fluorite-type Al2Au | r²SCAN+D3(BJ) (remark: doubtful) | N(E) within ~0.4 eV of E_F 0.320 states/eV per atom
Co (Fm-3m), (110) surface, 12.2 Å film | DFT-PBE (remark: doubtful) | vacuum work function 4.54 eV; vs experimental value: Co (fcc, Fm-3m): work function 5 eV
GeO12Si4Sn (C2) | MACE-MPA-0 (machine-learned potential) | cell volume per atom 14.3 Å³ per atom
gallium aluminum nitride (GaAlN2) (C222), neutral Ga on the Al site, -1.5% equibiaxial strain in (110) ∥ cubic {100}, supercell size: 32 atoms, pure elemental reservoirs | DFT-PBE (remark: doubtful: it includes the strain energy of another functional's geometry) | energy of formation 2.11 eV
titanium tungsten silicide (Ti2WSi6) (C2/m), (001) surface, film 9.1 angstroms in thickness | DFT-PBEsol | specific surface energy 2.04 J m⁻²
lead iron tantalum oxide (Pb2FeTaO6) (P4/mmm) | hybrid DFT (HSE06) (remark: not the ground state) | net magnetization 0.50 μB/atom
orthorhombic tridymite (O2Si) (C2221), (110) surface, film 4.4 angstroms in thickness | MACE-MPA-0 (machine-learned potential) | specific surface energy 0.57 J m⁻²; vs experimental value: O2Si (phase not stated): mean surface energy 0.307 J/m² (silica)
hcp Cu, (0001) surface, film 8.2 angstroms in thickness | CHGNet 0.3.0 (machine-learned potential) | specific surface energy 0.84 J m⁻²; vs experimental value: Cu (Fm-3m): mean surface energy 1.65 J/m² (solid-vapor)
indium copper oxide (InCu3O2) (R-3m), neutral In-site vacancy, 24-atom simulation cell, with respect to the elemental phases | DFT (r2SCAN) | energy of formation 0.68 eV
HfSSe (P3m1), sheet, number of layers: 3 | DFT-PBE | electron affinity (EA) 5.08 eV
As4Ga5Sb (Cm) | PET-MAD-S 1.6 (machine-learned potential) | enthalpy of formation -0.39 eV per atom
bismuth gallium oxide (BiGaO3) (R32) | r²SCAN+rVV10 (remark: doubtful: it includes the strain energy of another functional's geometry) | enthalpy of formation -1.53 eV per atom
BTaO4 (I41/amd), Si substituting for B, 1 in 6 | DFT-PBEsol (remark: doubtful) | total magnetization of the cell 1 Bohr magnetons
titanium tungsten silicide (TiWSi4) (F222), (110) surface, film 8.0 angstroms in thickness | DFT (LDA) | vacuum work function 4.53 eV
magnesium indium arsenide (Mg10InAs) (Amm2), neutral As on the Mg site (site 1 of 7), 36-atom simulation cell, with respect to the elemental phases | DFT-PBE (remark: doubtful: it includes the strain energy of another functional's geometry) | energy of formation -0.57 eV
Fe2CoNi (P4/mmm) | PET-OMat-S (machine-learned potential) (remark: without LO-TO splitting) | top zone-centre optical mode 253 cm-1
L12 MnPt3, (111) surface, film 6.7 angstroms in thickness | DFT-PBE | N(E) within ~0.2 eV of E_F 1.104 states/eV per atom | spin polarization P close to the Fermi level 4.16 % | highest spin moment of any atom 3.887 Bohr magnetons
gallium nitride (GaN), (10-10) surface, film 11.0 angstroms in thickness | DFT-PBEsol | valence band maximum below the vacuum level 5.74 eV; vs experimental value: GaN (P63mc): ionisation energy 7.5 eV (p-type; sum of electron affinity and band gap)
Pb2SSe (P3m1), neutral Se on the S site, 36-atom simulation cell, with respect to the elemental phases | DFT-PBEsol | energy of formation -0.01 eV
Al2As2GaP (P3m1), neutral Ga-site vacancy, 24-atom supercell | DFT-PBEsol (remark: doubtful) | calculated largest gap near E_F 0.992 eV
ScTaRu2 (Fm-3m) | DFT-PBEsol | enthalpy of formation -0.60 eV per atom
HfGa (P-6m2), (11-20) surface, 10.9 Å film | DFT-PBEsol | vacuum work function 3.34 eV
O8Si3Sn (Cmmm), neutral Si-site vacancy (site 2 of 2), 24-atom simulation cell, with respect to the elemental phases | DFT-PBEsol (remark: doubtful: the cell isn't fully relaxed) | energy of formation 13.52 eV
Co2PBr (P-6m2), (11-20) surface, 9.6 Å film | DFT-PBEsol | N(E) within ~0.2 eV of E_F 0.793 states/eV per atom